Simulation summary

When an ordered monolayer of the alkyne C10H18 (R-C≡CH → RCC* + ½ H2, R = octyl) on unmodified aluminum (111) is calculated with r²SCAN+rVV10 on rev-vdW-DF2 geometries (remark: this kind of calculation missed its lab check), the most stable coverage by energy per molecule (among 3.63, 4.15 and 4.84) is 3.63 molecules/nm².

When an ordered monolayer of the carboxylic acid C9H18O2 (R-COOH → RCOO* + ½ H2, R = octyl) on bare θ-TaN(0001), ending in Ta is calculated with optB88-vdW on rev-vdW-DF2 geometries (remark: this kind of calculation missed its lab check; at one density or more, a carboxylate has bent over, and binds through its carbon too), the most stable coverage by energy per molecule (among 3.84, 4.48 and 5.38) is 3.84 molecules/nm².